r²SCAN+rVV10 gives a free-standing ZrO2 slab (parent phase: polar orthorhombic Pca21, orientation: (011), cation layers: 8) (P along c, adsorption of 1 NH2⁻ on the P+ surface and 1 H⁺ on the P− surface per 38 Å²) (remark: not checked against measurements) a vertical distance from cation layer 1 to cation layer 2, counted from the surface with positive bound charge of 1.383 Å, a vertical distance from cation layer 2 to cation layer 3, counted from the surface with positive bound charge of 1.997 Å, a vertical distance from cation layer 3 to cation layer 4, counted from the surface with positive bound charge of 1.733 Å, a vertical distance from cation layer 4 to cation layer 5, counted from the surface with positive bound charge of 1.842 Å, a vertical distance from cation layer 5 to cation layer 6, counted from the surface with positive bound charge of 1.749 Å and a vertical distance from cation layer 6 to cation layer 7, counted from the surface with positive bound charge of 1.882 Å.